| formula | case | method | remark | shortest bond from adsorbate Al to surface Mo [Å] | shortest bond from adsorbate C to surface Mo [Å] | longest Al-C bond length within the adsorbate [Å] |
|---|---|---|---|---|---|---|
| Al(CH3)3 on Cl-precovered Mo(110) (5.3 Cl/nm²) | 1.12 nm² cell | rev-vdW-DF2 | an adsorbed state may be short-lived | 2.69 | 2.58 | 2.02 |